formula  symmetry  case  functional  result
TiAl (titanium aluminide)  C2/m  (010)-oriented surface, 4.4 Å slab  PET-OMat-S (machine-learned potential)  surface energy 1.78 J m-2
Ga1 In1 S1 Se1  R3m  two-dimensional (2D) nanosheet, 2-layer  r2SCAN+D3(BJ)  cleaving energy 0.28 J m-2